Computed values

TiCl3 adsorbed on Al-terminated γ-TiAl(110) by detailed balance with unit sticking on rev-vdW-DF2 (remark: this method missed its lab check on binding energies) => log10 of the desorption rate constant in s⁻¹ (200 °C) -11.0, log10 of the desorption rate constant in s⁻¹ (300 °C) -6.0, log10 of the desorption rate constant in s⁻¹ (400 °C) -2.6
monoclinic InGaZnO4 (indium gallium zinc oxide) (P2/m), aluminum-oxygen pair (Al_Zn–O_i), Ga and Zn ordered in rows, charge -1, C1 symmetry, atom: the defect's Al, with 5 O as neighbours by r2SCAN meta-GGA (remark: further local modes may be missing) => on-site force constant (stiffest axis, with all other atoms held) 28.2 eV/Å², on-site force constant (middle axis, with all other atoms held) 25.7 eV/Å², on-site force constant (softest axis, with all other atoms held) 12.6 eV/Å²